Calculated properties

| Formula | Space group | Case | Theory | Volume [Å³ per atom] |
|---|---|---|---|---|
| half-Heusler BiNiY | - | -1.5% (001) biaxial strain | PET-OMAD-S (machine-learned potential) | 21.3 |
| MoGeSi | I4mm, No. 107 | +2.4% (110) biaxial strain | MACE-MPA-0 (machine-learned potential) | 15.1 |
| Sn2CdMgO6 | R3, No. 146 | under an applied pressure of 6 GPa | GGA-PBE | 12.1 |
| TeMoO6 | P4mm | - | r²SCAN | 13.5 |